## low-density amorphous InGaZnO4 (4.75 g/cm³), Zn atom (neighbours O at 1.91, 1.94 and 2.21 Å; H at 1.55 Å; nearest metal Zn at 2.77 Å; 1.55 Å from the defect) at an O vacancy holding one H (charge -1; as H on metal; the missing O was bonded to 2 In and 1 Zn; nearest metals In at 2.1 Å, In at 2.1 Å, Zn at 2.2 Å, Zn at 2.7 Å and Zn at 3.6 Å)
LAK on r2SCAN geometries results
remark: such values missed their lab check; a learned potential made the glass; metals trap two of the electrons, and in HSE06 such forms are almost never as stable as charge +1
⁶⁷Zn quadrupolar coupling constant C_Q: 36.9 MHz
η (EFG): 0.77